Q: What does r²SCAN give for tetragonal InGa<sub>2</sub>Al<sub>2</sub>P<sub>5</sub> (I-4m2, #119)?
A: The harmonic mean of the directional hole effective masses is 0.299 m_e.

Q: What does GGA-PBEsol give for orthorhombic RbKGaF<sub>5</sub> (Pmmm, #47) (remark: doubtful)?
A: The harmonic mean of the directional hole effective masses is 4.086 m_e.

Task: estimate the mBJ result for monoclinic Sb<sub>2</sub>Ga<sub>2</sub>S<sub>5</sub>Se (C2, #5) (remark: doubtful).
Answer: harmonic mean of the directional hole effective masses 1.118 m_e

Task: estimate the GGA-PBEsol result for rhombohedral Be<sub>2</sub>Cd<sub>3</sub>STe<sub>4</sub> (R3m, #160).
Answer: harmonic mean of the directional hole effective masses 0.212 m_e

Q: What does GGA-PBEsol give for orthorhombic CuAsS<sub>2</sub> (Pnma, #62)?
A: The harmonic mean of the directional hole effective masses is 0.480 m_e, the Hill shear modulus is 31.33 GPa, the E<sub>VRH</sub> is 78.49 GPa, the Poisson's ratio (Voigt–Reuss–Hill average) is 0.253 and the longitudinal wave velocity of the polycrystalline aggregate is 4.541 km/s.

Task: estimate the rVV10 result for hexagonal ScHAt<sub>2</sub> (P6<sub>3</sub>/mmc, #194).
Answer: harmonic mean of the directional hole effective masses 1.045 m_e, Hill shear modulus 12.64 GPa, E<sub>VRH</sub> 33.34 GPa, C<sub>11</sub> 73.50 GPa and C<sub>12</sub> 35.47 GPa

Task: estimate the r²SCAN result for Ba2SrLa3N3O3 (Cm).
Answer: harmonic mean of the directional hole effective masses 1.121 m_e, highest zone-center phonon frequency of the computed cell 456.4 cm-1 and energy of mixing ΔE<sub>mix</sub> (reference states: BaLaNO and SrLaNO, both in space group R3m) 3.871 meV per atom

Q: What does GGA-PBEsol give for monoclinic sodium hydrogen selenide (NaHSe) (P2<sub>1</sub>/m, #11)?
A: The harmonic mean of the directional hole effective masses is 0.566 m_e, the Hill shear modulus is 7.09 GPa, the E<sub>VRH</sub> is 19.04 GPa, the Poisson's ratio (Voigt–Reuss–Hill average) is 0.342 and the longitudinal wave velocity of the polycrystalline aggregate is 3.124 km/s.